According to r²SCAN, CaPt$_{2}$AlSn (P4/nmm) has an interband ε2 (0.5 eV) of 100, an interband ε2 (0.75 eV) of 46, an interband ε2 (1 eV) of 34, an interband ε2 (1.25 eV) of 25, an interband ε2 (1.5 eV) of 20 and an interband ε2 (2 eV) of 9.7. According to r²SCAN, La$_{2}$PdZn$_{2}$ (C2/m) has an interband ε2 (0.5 eV) of 96, an interband ε2 (0.75 eV) of 60, an interband ε2 (1 eV) of 45, an interband ε2 (1.25 eV) of 35, an interband ε2 (1.5 eV) of 27 and an interband ε2 (2 eV) of 16. According to r²SCAN, ScPtZn2 (Pmmn) has an interband ε2 (0.5 eV) of 21, an interband ε2 (0.75 eV) of 13, an interband ε2 (1 eV) of 11, an interband ε2 (1.25 eV) of 13, an interband ε2 (1.5 eV) of 21 and an interband ε2 (2 eV) of 24. At the r²SCAN level, RhIr2InB (P4/mmm) shows an interband ε2 (0.5 eV) of 17, an interband ε2 (0.75 eV) of 14, an interband ε2 (1 eV) of 23, an interband ε2 (1.25 eV) of 22, an interband ε2 (1.5 eV) of 21 and an interband ε2 (2 eV) of 30.